{"formula": "baddeleyite-type HfO2", "case": "Ni-on-Hf substitution (Ni_Hf), charge +1, spin 1/2, about C1 symmetry, nucleus: Hf with 7 O at 2.04 to 2.37 Å, 2.37 Å from the atom with the most spin", "xc": "DFT-HSE06", "remark": "a lower, rearranged state exists; the ground state is unsure", "net unpaired spin inside the atomic Voronoi polyhedron [electrons]": -0.009, "spin-up minus spin-down p occupation in the atom's PAW sphere [electrons]": -0.001, "atomic d spin population ρd (PAW sphere) [electrons]": -0.008}
{"formula": "Si-I", "case": "Ru in an interstitial position (Ru_i), charge 0, spin 1, about Td symmetry, nucleus: Si with 4 Si at 2.33 to 2.35 Å, 4.79 Å from the atom with the most spin, mean of 4 alike", "xc": "r²SCAN on HSE06 geometries", "net unpaired spin inside the atomic Voronoi polyhedron [electrons]": 0.002}
{"formula": "zinc-blende Si0.5Ge0.5", "case": "vacancy–H complex (V_Si–H_i), an ordered alloy, charge -2, spin 1/2, about Cs symmetry, nucleus: Ge with 3 Si at 2.41 to 2.47 Å and 1 H at 2.69 Å, with the most spin, mean of 2 alike", "xc": "PBEsol on HSE06 geometries", "net unpaired spin inside the atomic Voronoi polyhedron [electrons]": 0.143}
{"formula": "sapphire (Al2O3)", "case": "N–vacancy complex (N_O–V_O), charge +2, spin 1/2, about C1 symmetry, nucleus: Al with 4 O at 1.75 to 1.96 Å and 1 N at 1.86 Å, 1.86 Å from the atom with the most spin", "xc": "r²SCAN on HSE06 geometries", "net unpaired spin inside the atomic Voronoi polyhedron [electrons]": -0.006}
{"formula": "4H-SiC", "sg": "P63mc", "case": "Al on Si's site next to a vacancy of C, 4H polytype, charge 0, spin 1/2, on the hexagonal site of C and the quasi-cubic site of Si, about Cs symmetry, nucleus: Si with 4 C at 1.88 Å, 3.01 Å from the atom with the most spin", "xc": "DD-PBE0 on HSE06 geometries", "net unpaired spin inside the atomic Voronoi polyhedron [electrons]": 0.021}
{"formula": "beta-Si3N4", "sg": "P63/m", "case": "P on Si's site next to P on Si's site, charge +1, spin 1/2, about C1 symmetry, nucleus: Si with 4 N at 1.72 to 1.76 Å, 3.02 Å from the atom with the most spin", "xc": "DFT-HSE06", "remark": "this charge is never the stable one", "net unpaired spin inside the atomic Voronoi polyhedron [electrons]": 0.008, "l = 0 projected spin population in the atom's PAW sphere [electrons]": 0.002, "spin-up minus spin-down p occupation in the atom's PAW sphere [electrons]": 0.003, "atomic d spin population ρd (PAW sphere) [electrons]": 0.001}
{"formula": "α-quartz SiO2", "case": "vanadium-on-Si substitution, charge 0, spin 1/2, about C2 symmetry, nucleus: V with 4 O at 1.76 to 1.77 Å, part of the defect and with the most spin", "xc": "PBEsol on HSE06 geometries", "net unpaired spin inside the atomic Voronoi polyhedron [electrons]": 0.884}
{"formula": "bixbyite In2O3", "case": "Cu-on-In substitution (Cu_In), charge -1, spin 1/2, on the In site with 6 O at a mean 2.19 Å, about C2 symmetry, nucleus: Cu with 4 O at 1.99 to 2.17 Å, part of the defect and with the most spin", "xc": "PBEsol on HSE06 geometries", "net unpaired spin inside the atomic Voronoi polyhedron [electrons]": 0.627}
{"formula": "ordered Hf0.5Zr0.5O2", "sg": "Pc", "case": "Ti-on-Hf substitution (Ti_Hf), polar orthorhombic phase, Hf and Zr in alternate (001) planes, charge +1, spin 1/2, about C1 symmetry, nucleus: Hf with 7 O at 2.09 to 2.24 Å, 2.13 Å from the atom with the most spin", "xc": "DFT-HSE06", "remark": "a lower, rearranged state exists", "net unpaired spin inside the atomic Voronoi polyhedron [electrons]": -0.008, "spin-up minus spin-down p occupation in the atom's PAW sphere [electrons]": -0.001, "atomic d spin population ρd (PAW sphere) [electrons]": -0.007}